1. P on Cu's site in amorphous Cu50Zr50, mean over sites: r2SCAN meta-GGA (remark: this method missed its lab check; a learned potential made the glass; only 1 site gave a value; sites were chosen for an easy hop of the host's atom) activation energy of the vacancy hop relative to that of Cu itself (difference in barriers minus vacancy binding) 0.41 eV
2. Be on Cu's site in amorphous Cu50Ta50, mean over sites: RPBE on r2SCAN geometries (remark: the same calculation in r2SCAN missed its lab check; a learned potential made the glass; only 2 sites gave a value; sites were chosen for an easy hop of the host's atom) activation energy of the vacancy hop relative to that of Cu itself (difference in barriers minus vacancy binding) 0.02 eV